First-principles data

HSE06-D3(BJ)//r2SCAN+rVV10 with a ωB97M-V cluster correction gives the etch step (*O)2Si(CH3)2 + HCl(g) → (*O)SiCl(CH3)2 + *OH (HCl breaking the Si-O back bond) on amorphous SiO2 with a surface Si-CH3 density of 4.1 nm⁻² (Si site with initial bond lengths Si-O 1.64, 1.65 Å and Si-C 1.84, 1.85 Å, breaking the 1.65 Å bond, 1.45 nm² cell) (remark: r2SCAN+rVV10 missed its lab check on barriers; may include the release of crowding strain; one patch of a glass that a learned potential made; one site of one small amorphous model) an activation barrier (from the adsorbed state) of 1.42 eV, a transition-state energy (relative to the separated reactants) of 1.12 eV and a reverse barrier of 0.74 eV. PBE0-D3(BJ)//ωB97X-D3(BJ) predicts that the gas-phase dissociation HfCl3(O2CH) → HfCl2(O2CH) + Cl (remark: not checked against measurements) has a bond dissociation energy at 0 K of 5.13 eV. r2SCAN meta-GGA gives tetragonal P42/nmc ZrO2 with Lu substituting 6.25% of the cation sites and charge-compensating vacancies on 1.56% of the O sites (εxx = εyy = 0% referred to the polar phase's (111) plane, this phase's own lowest-energy orientation, one SQS realization, Zr30Lu2O63) (remark: not checked against measurements) a mean optical permittivity of 5.00. CCSD(T)//ωB97X-D3(BJ) predicts that gaseous GeH3(iPr) (name: isopropylgermane) (remark: not checked against measurements) has a vertical ionization energy of 10.17 eV and an adiabatic ionization energy of 9.14 eV. optB88-vdW//rev-vdW-DF2 gives the reaction Cu(Cp)* → Cu* + (Cp)* on Al-terminated θ-CuAl2(001) (remark: the same calculation in rev-vdW-DF2 missed its lab check; the saddle has no imaginary mode on a rigid slab; the surface itself rearranges) an activation barrier from the adsorbed reactant of 0.37 eV. r2SCAN+rVV10 predicts that a surface Mo atom (bonded to 10 Mo, and to Cl and Sn of the adsorbate; 0.1 Å above the adsorbate-free surface's top heavy atom; one of 3 alike) beside reacted SnCl4 (split into Sn (on Mo) and 4 × Cl (on Mo)) on bare Mo(110) (coverage 0.89 per nm²) (remark: other products may be lower) has a shortest bond length Mo-Mo of 2.66 Å, a longest bond length Mo-Mo of 3.23 Å, a bond length Mo-Cl (to the adsorbate) of 2.53 Å and a bond length Mo-Sn (to the adsorbate) of 2.99 Å. PBE0-D3(BJ) predicts that gaseous Si(iPr)(NMe2)3 has a Si-C distance (centre to ligand) of 1.888 Å, a Si-N distance (centre to ligand) of 1.730 Å, an intrinsic atomic orbital charge on the central Si of 1.39 e and a Bader charge on the central Si of 3.06 e. r2SCAN+rVV10 predicts that aniline adsorbed on bare Cu(110) (1.08 nm² cell) has a shortest distance from the molecule's N to the surface's Cu of 2.13 Å, a shortest distance from the molecule's C to the surface's Cu of 2.24 Å and a net Bader charge of the adsorbed molecule of -0.05 e. optB88-vdW//r2SCAN+rVV10 predicts that the reaction BuSH → SBu* + H* (by S-H scission; BuSH = butanethiol) on bare (111) face of rhodium (surface cell area 0.99 nm²) (remark: not checked against measurements; its electronic state is in doubt; r2SCAN+rVV10's magnetism here may be an artefact) has a reaction energy (from the separated reactants to the adsorbed products, with the surface annealed) of -2.62 eV. rev-vdW-DF2 gives the band of the wag of SiH2 bonded to two Si (mixed with the twist of SiH2 bonded to two Si; one mode per cell) at the reacting site after the step Si2H6(g) → Si2H5* + H* (at the two atoms of one dimer (bare Si and bare Si)) on clean Si0.75Ge0.25(001)-2×1 (2.4 nm² surface cell) (remark: not checked against measurements; the product may have lower forms) an infrared intensity (per cell, field normal to the surface) of 1.4 km/mol. r2SCAN on HSE06 geometries predicts that the O–C complex (O_i–C_N) in beta-Si3N4 (charge +2, spin 1/2, on the N site with 3 Si at a mean 1.73 Å, about C1 symmetry, nucleus: Si with 4 N at 1.70 to 1.92 Å, 2.75 Å from the atom with the most spin) (remark: the isotropic part lacks core polarization) has an isotropic ²⁹Si hyperfine coupling a of -64.3 MHz and an axial ²⁹Si hyperfine coupling b (A∥ = a + 2b) of -3.62 MHz. rev-vdW-DF2 predicts that gaseous CdC10H20N2S4, the monomer of Cd2(S2CNEt2)4 (from the crystal with space group P21/c, 2 formula units per primitive cell) has a dipole moment of 0.00 D and a lowest harmonic wavenumber of 15 cm-1.